Simulation summary

A-La2O3, zinc in an interstitial position (Zn_i); DFT (r2SCAN); QTAIM charge of the Zn atom with the defect in the -1 charge state -0.19 e
GaN(10-10), with one NH2 on each top Ga and one H on each top N, reaction NH2* + MeOH → OMe* + NH3 (surface group's replacement), 0.99 nm² cell; r2SCAN+rVV10; zero-point energy correction to the activation barrier from the adsorbed state 0.02 eV; ZPE correction to the TS energy (relative to separated reactants) 0.06 eV; change in zero-point energy upon adsorption, before any reaction 0.04 eV; zero-point vibrational energy (ZPVE) correction to the energy of reaction, from separated reactants to separated products -0.04 eV